First-principles data

clean Si(001)-(2×1) surface, reaction SiCl2(g) → SiCl2* (addition to dangling bonds; the Si atom bridges the two sites) at the two atoms of one dimer (bare Si and bare Si), 2.36 nm² cell
functional: r²SCAN+rVV10
final-state Si–Si bond length for the shorter of the two newly formed bonds: 2.31 Å
length of the longer of the two new Si–Si bonds in the product: 2.32 Å